{"compound": "chalcopyrite zinc tin phosphide", "method": "revPBE+D3", "atomic volume [Å3/atom]": 22}